DFT results

Crystal, Space group, System, experiment, Theory, Remark, Highest phonon wavenumber at q = 0 (without LO–TO splitting) [1/cm]
ZrTi₂B₆, No. 166, -, -, r2SCAN, without LO-TO splitting, 874
ordered PbS₀.₅Se₀.₅, No. 166, -, -, PBEsol, without LO-TO splitting, 189
BaNiRhP₂, No. 119, -, -, MACE-MPA-0 (machine-learned potential), without LO-TO splitting, 293
L12 VPd₃, -, -, -, HISS, not the ground state; doubtful; without LO-TO splitting, 212
Zn₂Ge₂Bi₃As, No. 5, in the Zn₂Sn₂Bi₃As lattice, -, PET-OMAD-S (machine-learned potential), without LO-TO splitting, 200
HT-TiPtGe, No. 62, -, -, PET-OMAD-S (machine-learned potential), without LO-TO splitting, 296
MnFeNiGa, No. 216, pressure: 2.5 GPa, -, r2SCAN, without LO-TO splitting, 277
ZrTaV₂Ge₂, No. 99, -, -, HSE06, without LO-TO splitting, 347
In3Al2P5, I-4m2, +1% biaxial strain in the (001) plane, -, r2SCAN, without LO-TO splitting, 423
Co2NiIn2, R3m, on the lattice of Co2NiAl2, -, r2SCAN, without LO-TO splitting, 331
ZrTiV₂Si₂, No. 99, -, -, PBEsol, without LO-TO splitting, 408
Ti₂NbGeSi₅, No. 5, -, -, PBEsol, without LO-TO splitting, 401
SiCl₃, No. 148, pressure: 8 GPa, -, PBEsol+D3, without LO-TO splitting, 652
Ca₃AuN, No. 221, -, -, optB86b-vdW, without LO-TO splitting, 335
ZnPb2HgS4, P-42m, -, -, HSE06, without LO-TO splitting, 280
ordered Mg₀.₆Zn₀.₂Cd₀.₂, No. 44, -, -, HSE06, without LO-TO splitting, 274
KNaMg₂Sn₄O₁₀F₂, No. 12, -, -, SevenNet-l3i5 (machine-learned potential), without LO-TO splitting, 720
Ti2VSn, Ama2, -, -, MACE-MPA-0 (machine-learned potential), without LO-TO splitting, 288
BaCF, No. 12, "(001) in-plane biaxial strain of +2.4%, no out-of-plane cell relaxation", -, r2SCAN, without LO-TO splitting, 1894
Ti₃GaC, No. 63, -1.6% strain applied along the [001] axis, -, r2SCAN, without LO-TO splitting, 638
rutile stannic oxide, -, -3% strain applied along the [110] axis, "unstrained SnO2 (rutile, P42/mnm): highest zone-centre phonon = 782 cm⁻¹ (single crystal, B2g)", PBEsol, without LO-TO splitting, 770
MoNiCuAl, No. 216, -, -, PBEsol, without LO-TO splitting, 290
NbCo2B2, I4/mmm, -, -, PBEsol, without LO-TO splitting, 640
YCu, No. 194, -, -, PBEsol, without LO-TO splitting, 297
Heusler NbRu₂Al, -, "ε = +1.6% along [001], all other strain components zero", -, r2SCAN, without LO-TO splitting, 302
Mg₄NbO₅, No. 87, -, -, PBEsol, without LO-TO splitting, 559
Mn4Co4BiSb3, P-43m, on the lattice of Mn4Rh4BiSb3, -, PET-OMat-S (machine-learned potential), without LO-TO splitting, 170
ordered Mg₀.₄Cd₀.₆Se, No. 166, "[1-100], [11-20] shear strain component = +5.4%", -, PBEsol, without LO-TO splitting, 296
Y₃Sc₂InN₆, No. 12, +3.6% strain applied along the [010] axis, -, PBEsol, without LO-TO splitting, 604
HfV₂N, No. 129, in the TiV₂N lattice, -, PBEsol, without LO-TO splitting, 672
Ta2Mo3N5, P-6m2, -, -, PET-OMat-S (machine-learned potential), without LO-TO splitting, 599
Ga2B4N3P3, C222, -, -, PBEsol, without LO-TO splitting, 867